Calculated properties

polar orthorhombic (Pca21) ZrO2 with Al on 12.5% of the cation sites and compensating vacancies on 3.12% of the O sites, with the dopants filling adjacent cation planes in turn, normal to the polar phase's c axis (stress-free, Zr28Al4O62 cell, single domain, axis 1 the long one and 3 along the polarization as counted from fluorite) was studied in r²SCAN+rVV10 (remark: not checked against measurements; the polar phase is strongly distorted), where its piezoelectric constant e33 equals -1.08 C/m2, its piezoelectric constant e31 equals -1.39 C/m2, its piezoelectric constant e32 equals -1.54 C/m2, its piezoelectric constant e15 equals -0.14 C/m2 and its piezoelectric constant e24 equals 0.97 C/m2.
Sr-Hf co-doped wurtzite GaN with 8.33% Sr and 8.33% Hf on the cation sites (stress-free, one quasi-random Ga40Sr4Hf4N48 cell, single domain) was studied in r²SCAN+rVV10 (remark: not checked against measurements), where its piezoelectric constant e33 equals 0.92 C/m2, its piezoelectric constant e31 equals -0.43 C/m2, its piezoelectric constant e15 equals -0.33 C/m2 and its e31,f equals -0.76 C/m2.
Within PBEsol, Ga-Gd co-doped wurtzite AlN with 4.17% Ga and 4.17% Gd on the cation sites (stress-free, one quasi-random Al44Ga2Gd2N48 cell, single domain) (remark: not checked against measurements) is found to have a piezoelectric constant e33 of 1.57 C/m2, a piezoelectric constant e31 of -0.63 C/m2, a piezoelectric constant e15 of -0.37 C/m2 and an e31,f of -1.15 C/m2.
Within r²SCAN+rVV10, Pca2₁ Hf0.75Zr0.25O2 with 6.25% Al on cation sites, compensated by vacancies on 1.56% of O sites (stress-free, one quasi-random Hf23Zr7Al2O63 cell, single domain, axis 1 the long one and 3 along the polarization as counted from fluorite) (remark: not checked against measurements) is found to have a piezoelectric constant e33 of -1.43 C/m2, a piezoelectric constant e31 of -1.83 C/m2, a piezoelectric constant e32 of -1.65 C/m2, a piezoelectric constant e15 of -0.34 C/m2 and a piezoelectric constant e24 of 0.87 C/m2.
Within PBEsol, Pca2₁ ZrO2 with 12.5% Sc on cation sites, compensated by vacancies on 3.12% of O sites ((001) film at 0% biaxial strain, one quasi-random Zr28Sc4O62 cell, single domain, axis 1 the long one and 3 along the polarization as counted from fluorite) (remark: not checked against measurements; functionals disagree widely) is found to have a piezoelectric constant e33 of -0.46 C/m2.
Pca2₁ Hf0.25Zr0.75O2 with 12.5% La on cation sites, compensated by vacancies on 3.12% of O sites (stress-free, one quasi-random Zr21Hf7La4O62 cell, single domain, axis 1 the long one and 3 along the polarization as counted from fluorite) was studied in r²SCAN+rVV10 (remark: not checked against measurements; the polar phase is strongly distorted), where its piezoelectric constant e33 equals -0.56 C/m2, its piezoelectric constant e31 equals -0.20 C/m2, its piezoelectric constant e32 equals -0.72 C/m2, its piezoelectric constant e15 equals 0.12 C/m2 and its piezoelectric constant e24 equals 0.62 C/m2.
wurtzite ZnO with Ca on 25% of the cation sites ((0001) film at -2% biaxial strain, one quasi-random Zn36Ca12O48 cell, single domain) was studied in LDA (remark: not checked against measurements), where its piezoelectric constant e33 equals 1.39 C/m2, its piezoelectric constant e31 equals -0.69 C/m2, its piezoelectric constant e15 equals -0.57 C/m2 and its e31,f equals -1.55 C/m2.
Within r²SCAN, cadmium-doped wurtzite ZnO (8.33% of cation sites) ((0001) film at -3% biaxial strain, one quasi-random Zn44Cd4O48 cell, single domain) (remark: not checked against measurements) is found to have a piezoelectric constant e33 of 0.96 C/m2, a piezoelectric constant e31 of -0.85 C/m2, a piezoelectric constant e15 of -0.64 C/m2 and an e31,f of -1.29 C/m2.
calcium-doped wurtzite ZnS (25% of cation sites) (stress-free, one quasi-random Zn36Ca12S48 cell, single domain) was studied in r²SCAN+rVV10 (remark: not checked against measurements), where its piezoelectric constant e33 equals 0.72 C/m2, its piezoelectric constant e31 equals -0.43 C/m2, its piezoelectric constant e15 equals -0.25 C/m2 and its e31,f equals -0.76 C/m2.
Within r²SCAN+rVV10, cation–anion codoped Pca2₁ HfO2 (Sc on 6.25% of cation sites, H on 3.12% of anion sites) (stress-free, one quasi-random Hf30Sc2O62H2 cell, single domain, axis 1 the long one and 3 along the polarization as counted from fluorite) (remark: not checked against measurements) is found to have a piezoelectric constant e33 of -1.25 C/m2, a piezoelectric constant e31 of -1.47 C/m2, a piezoelectric constant e32 of -1.41 C/m2, a piezoelectric constant e15 of -0.23 C/m2 and a piezoelectric constant e24 of 0.55 C/m2.
the polar Pca2₁ phase of ZrO2 doped with C on 1.56% of anion sites and compensated by vacancies on 1.56% of O sites (stress-free, Zr32CO62 cell, single domain, axis 1 the long one and 3 along the polarization as counted from fluorite) was studied in LDA (remark: not checked against measurements), where its piezoelectric constant e33 equals -1.33 C/m2, its piezoelectric constant e31 equals -0.66 C/m2, its piezoelectric constant e32 equals -1.42 C/m2, its piezoelectric constant e15 equals -0.03 C/m2 and its piezoelectric constant e24 equals 1.00 C/m2.
Within LDA, Al,Gd-codoped polar orthorhombic (Pca2_1) Hf0.5Zr0.5O2 with Al on 3.12% and Gd on 3.12% of the cation sites and compensating vacancies on 1.56% of the O sites (stress-free, one quasi-random Hf15Zr15AlGdO63 cell, single domain, axis 1 the long one and 3 along the polarization as counted from fluorite) (remark: not checked against measurements) is found to have a piezoelectric constant e33 of -1.63 C/m2, a piezoelectric constant e31 of -1.20 C/m2, a piezoelectric constant e32 of -1.49 C/m2, a piezoelectric constant e15 of -0.10 C/m2 and a piezoelectric constant e24 of 0.84 C/m2.
Within LDA, polar orthorhombic (Pca21) ZrO2 with Mg on 6.25% of the cation sites and Mo on 6.25% of the cation sites (stress-free, one quasi-random Zr28Mg2Mo2O64 cell, single domain, axis 1 the long one and 3 along the polarization as counted from fluorite) (remark: not checked against measurements) is found to have a piezoelectric constant e33 of -1.90 C/m2, a piezoelectric constant e31 of -1.71 C/m2, a piezoelectric constant e32 of -1.80 C/m2, a piezoelectric constant e15 of -0.24 C/m2 and a piezoelectric constant e24 of 0.84 C/m2.
Within HSE06, polar orthorhombic (Pca21) ZrO2 with Sr on 6.25% of the cation sites and Ta on 12.5% of the cation sites (stress-free, one quasi-random Zr26Ta4Sr2O64 cell, single domain, axis 1 the long one and 3 along the polarization as counted from fluorite) (remark: not checked against measurements) is found to have a piezoelectric constant e33 of -1.56 C/m2, a piezoelectric constant e31 of -3.19 C/m2, a piezoelectric constant e32 of -2.29 C/m2, a piezoelectric constant e15 of -0.36 C/m2 and a piezoelectric constant e24 of 0.78 C/m2.
Within r²SCAN, polar orthorhombic ZrO2 (space group 29) with a cation-site Sn fraction of 6.25% ((001) film at -2% biaxial strain, one quasi-random Zr30Sn2O64 cell, single domain, axis 1 the long one and 3 along the polarization as counted from fluorite) (remark: not checked against measurements) is found to have a piezoelectric constant e33 of -1.02 C/m2, a piezoelectric constant e31 of -1.46 C/m2, a piezoelectric constant e32 of -2.03 C/m2, a piezoelectric constant e15 of -0.18 C/m2 and a piezoelectric constant e24 of 0.76 C/m2.
polar orthorhombic (Pca21) HfO2 with Y on 12.5% of the cation sites and compensating vacancies on 3.12% of the O sites ((001) film at -2% biaxial strain, one quasi-random Hf28Y4O62 cell, single domain, axis 1 the long one and 3 along the polarization as counted from fluorite) was studied in r²SCAN (remark: not checked against measurements), where its piezoelectric constant e33 equals -0.15 C/m2, its piezoelectric constant e31 equals 0.22 C/m2, its piezoelectric constant e32 equals -1.17 C/m2, its piezoelectric constant e15 equals 0.39 C/m2 and its piezoelectric constant e24 equals 0.79 C/m2.
ZrO2 in the polar orthorhombic Pca2_1 structure with Sr replacing 3.12% of the cations and O vacancies on 1.56% (compensating) and 1.56% (uncompensated) of the O sites (stress-free, one quasi-random Zr31SrO62 cell, single domain, axis 1 the long one and 3 along the polarization as counted from fluorite) was studied in LDA (remark: not checked against measurements), where its piezoelectric constant e33 equals -1.86 C/m2, its piezoelectric constant e31 equals -0.78 C/m2, its piezoelectric constant e32 equals -1.65 C/m2, its piezoelectric constant e15 equals -0.08 C/m2 and its piezoelectric constant e24 equals 0.76 C/m2.
polar orthorhombic (Pca21) Hf0.5Zr0.5O2 with La on 3.12% of the cation sites and P on 3.12% of the cation sites (stress-free, one quasi-random Hf15Zr15LaPO64 cell, single domain, axis 1 the long one and 3 along the polarization as counted from fluorite) was studied in r²SCAN (remark: not checked against measurements), where its piezoelectric constant e33 equals -1.25 C/m2, its piezoelectric constant e31 equals -1.94 C/m2, its piezoelectric constant e32 equals -1.52 C/m2, its piezoelectric constant e15 equals -0.21 C/m2 and its piezoelectric constant e24 equals 0.66 C/m2.
Within HSE06, polar orthorhombic (Pca21) ZrO2 with Si on 3.12% of the cation sites and Ti on 3.12% of the cation sites (stress-free, one quasi-random Zr30SiTiO64 cell, single domain, axis 1 the long one and 3 along the polarization as counted from fluorite) (remark: not checked against measurements; the polar phase is strongly distorted; functionals disagree widely) is found to have a piezoelectric constant e33 of -1.67 C/m2.
Within r²SCAN+rVV10, calcium-doped wurtzite ZnS (8.33% of cation sites) (stress-free, one quasi-random Zn44Ca4S48 cell, single domain) (remark: not checked against measurements) is found to have a piezoelectric constant e33 of 0.60 C/m2, a piezoelectric constant e31 of -0.22 C/m2, a piezoelectric constant e15 of -0.14 C/m2 and an e31,f of -0.49 C/m2.